Calculated properties

InGaZnO4 (amorphous), O atom (bonded to 2 In and 1 Ga; 1.55 Å from the defect) at interstitial H (charge +1; as a hydroxyl; nearest metals In at 2.5 Å, Ga at 2.5 Å, Zn at 2.5 Å, In at 2.5 Å and In at 3.0 Å) by r²SCAN (remark: not checked against measurements; a learned potential made the glass; without the cell's charged background, about 0.2 eV higher per unit of positive charge; with the core hole its sign may differ) => O 1s BE shift (initial state only) vs. mean O BE of the defect-free film 0.10 eV, O 1s BE shift (initial state only, same atom, defective minus pristine) 0.44 eV